Within HSE06, BaSb₂O₆ (space group P4/mmm) (+2% biaxial strain in the (001) plane) is found to have an energy relative to the unstrained cell of 12.02 meV/atom and a mean in-plane stress, positive in tension of 6.707 GPa. ScNiAs (space group F-43m) (-0.5% biaxial strain in the (001) plane) was studied in LDA, where its energy relative to the unstrained cell equals 0.719 meV/atom and its mean in-plane stress, positive in tension equals -1.357 GPa. ZnSiN2 (space group I-42d) (+1.2% biaxial strain in the (001) plane) was studied in BEEF-vdW, where its energy relative to the unstrained cell equals 2.400 meV/atom and its mean in-plane stress, positive in tension equals 3.070 GPa. Mg₂Hg₄Se₅S (space group Cm) (+1.5% biaxial strain in the (100) plane, other dimensions held) was studied in SevenNet-l3i5 (machine-learned potential), where its energy relative to the unstrained cell equals 3.735 meV/atom and its mean in-plane stress, positive in tension equals 1.338 GPa. Within non-SCC DFTB (tight binding), SiO₂ (space group C2) (-1.5% uniaxial strain along [100]) is found to have an energy relative to the unstrained cell of 0.664 meV/atom and a uniaxial stress, positive in tension of -0.853 GPa. Au₃In (space group Pmmn) (+1.5% biaxial strain in the (001) plane, other dimensions held) was studied in HSE06 (remark: doubtful), where its energy relative to the unstrained cell equals 6.805 meV/atom. BeCdO₂ (space group I4̄2d) (+2% uniaxial strain along [100], other dimensions held) was studied in MACE-MPA-0 (machine-learned potential), where its energy relative to the unstrained cell equals 3.035 meV/atom and its uniaxial stress, positive in tension equals 4.473 GPa. ordered In₀.₂₅Ga₀.₇₅N (space group R3m) (+0.75% shear strain between [1-100] and [11-20]) was studied in r²SCAN, where its energy relative to the unstrained cell equals 0.226 meV/atom and its shear stress equals 0.777 GPa. Within PET-MAD-S 1.6+D3(BJ) (machine-learned potential), LiHg2AlSe4 (space group I-4) (+2% biaxial strain in the (110) plane) is found to have an energy relative to the unstrained cell of 5.281 meV/atom and a mean in-plane stress, positive in tension of 1.598 GPa. InGa₃AlSb₅ (space group R3m) (-2% biaxial strain in the (0001) plane) was studied in r²SCAN+SOC, where its energy relative to the unstrained cell equals 8.939 meV/atom and its mean in-plane stress, positive in tension equals -2.448 GPa. Within GFN1-xTB (tight binding), Al₄PAs₂Sb (space group R3m) (+3% uniaxial strain along [0001]) is found to have an energy relative to the unstrained cell of 6.282 meV/atom and a uniaxial stress, positive in tension of 3.042 GPa. Within PBEsol, Rb₂CdF₄ (space group I4/mmm) (-0.8% biaxial strain in the (001) plane) is found to have an energy relative to the unstrained cell of 0.619 meV/atom and a mean in-plane stress, positive in tension of -0.646 GPa. stannite-type Cu₂CdSiTe₄ (+3% biaxial strain in the (110) plane) was studied in LDA, where its energy relative to the unstrained cell equals 15.74 meV/atom and its mean in-plane stress, positive in tension equals 3.023 GPa. WSSe (space group P3̄m1) (-2.4% biaxial strain in the (0001) plane, other dimensions held) was studied in r²SCAN+D3(BJ), where its energy relative to the unstrained cell equals 20.59 meV/atom and its mean in-plane stress, positive in tension equals -7.398 GPa. Heusler NbRu₂Al (+1.5% uniaxial strain along [111]) was studied in HISS, where its energy relative to the unstrained cell equals 4.027 meV/atom and its uniaxial stress, positive in tension equals 5.953 GPa. Be5Pt (space group F-43m) (-2.4% biaxial strain in the (001) plane) was studied in PET-OMat-S (machine-learned potential), where its energy relative to the unstrained cell equals 14.64 meV/atom and its mean in-plane stress, positive in tension equals -11.51 GPa. Within r²SCAN, Cu₄Hg₂SiGeS₈ (space group Pm) (-1% uniaxial strain along [100]) is found to have an energy relative to the unstrained cell of 0.758 meV/atom and a uniaxial stress, positive in tension of -1.239 GPa. ZnIn₂TiO₆ (space group R3) (-3% uniaxial strain along [0001]) was studied in vdW-DF-cx, where its energy relative to the unstrained cell equals 5.226 meV/atom and its uniaxial stress, positive in tension equals -4.526 GPa. Within rev-vdW-DF2, Hf₂Zr₂S₃Se₅ (space group P3m1) (+3% biaxial strain in the (0001) plane, other dimensions held) is found to have an energy relative to the unstrained cell of 19.66 meV/atom and a mean in-plane stress, positive in tension of 4.125 GPa. Within rev-vdW-DF2, CuIn₃Sb₂Te₂ (space group P4̄m2) (-3% uniaxial strain along [100], other dimensions held) is found to have an energy relative to the unstrained cell of 5.994 meV/atom and a uniaxial stress, positive in tension of -2.029 GPa. HfTaNbC₃ (space group Imm2) (-1.5% uniaxial strain along [100], other dimensions held) was studied in SevenNet-0 (machine-learned potential), where its energy relative to the unstrained cell equals 3.890 meV/atom and its uniaxial stress, positive in tension equals -7.197 GPa. Mg₄Cd₂TeSe₅ (space group P1) (+1% uniaxial strain along [001]) was studied in MACE-MPA-0 (machine-learned potential), where its energy relative to the unstrained cell equals 0.400 meV/atom and its uniaxial stress, positive in tension equals 0.443 GPa. Within LDA, Mg₃BN₃ (space group P4/mmm) (+3% biaxial strain in the (001) plane, other dimensions held) is found to have an energy relative to the unstrained cell of 17.49 meV/atom and a mean in-plane stress, positive in tension of 8.244 GPa. ordered Ga₀.₅Al₀.₅N (space group R3m) (+0.5% uniaxial strain along [11-20]) was studied in r²SCAN, where its energy relative to the unstrained cell equals 0.247 meV/atom and its uniaxial stress, positive in tension equals 1.539 GPa. Within r²SCAN, VCoGe (space group P6₃/mmc) (-0.8% biaxial strain in the (0001) plane) is found to have an energy relative to the unstrained cell of 2.182 meV/atom and a mean in-plane stress, positive in tension of -3.474 GPa. Within r²SCAN, Al₂Se₅ (space group I4/m) (+0.5% biaxial strain in the (001) plane) is found to have an energy relative to the unstrained cell of 0.149 meV/atom and a mean in-plane stress, positive in tension of 0.190 GPa. Within LDA, InGaS2 (space group P21/m) (+0.8% biaxial strain in the (010) plane) is found to have an energy relative to the unstrained cell of 0.372 meV/atom and a mean in-plane stress, positive in tension of 0.389 GPa. Within r²SCAN, ordered Si₀.₅Ge₀.₅ (space group Pmma) (+3% biaxial strain in the (010) plane) is found to have an energy relative to the unstrained cell of 22.19 meV/atom and a mean in-plane stress, positive in tension of 5.435 GPa. Si₅CGe₄ (space group R3m) (-2% uniaxial strain along [0001]) was studied in SevenNet-l3i5 (machine-learned potential), where its energy relative to the unstrained cell equals 3.535 meV/atom and its uniaxial stress, positive in tension equals -2.870 GPa. Within r²SCAN, InS (space group Pnnm) (-3.6% biaxial strain in the (100) plane, other dimensions held) is found to have an energy relative to the unstrained cell of 24.10 meV/atom and a mean in-plane stress, positive in tension of -4.654 GPa. delafossite CuInO₂ (+3.6% shear strain between [0001] and [1-100]) was studied in LDA+U, where its energy relative to the unstrained cell equals 0.830 meV/atom and its shear stress equals 0.555 GPa. Li₃MoO₃F₃ (space group R3) (+2% biaxial strain in the (0001) plane) was studied in PET-MAD-S 1.6+D3(BJ) (machine-learned potential), where its energy relative to the unstrained cell equals 3.667 meV/atom and its mean in-plane stress, positive in tension equals 2.799 GPa.